Calculated properties

Compound  Space group  Case  Theory  Remark  Result
Sc2Cu2Zn3(100) surface  C2/m, No. 12  4.2 Å thick layer  DFT-r2SCAN  -  N(E) within ~0.2 eV of EF 0.690 states/eV per atom
MgRuCoSi  F-43m, No. 216  -  DFT-PBEsol  -  bulk modulus B 196 GPa
beta-B2O3(010) surface  -  9.2 Å thick layer  HISS  -  calculated minimum direct band gap 9.592 eV
CuAu-type CuInS2  -  gold dopant on an indium site, on 1 of 8 sublattice sites  B1WC  doubtful  net spin magnetic moment per cell 0.248 μB; largest on-site spin moment 0.030 μB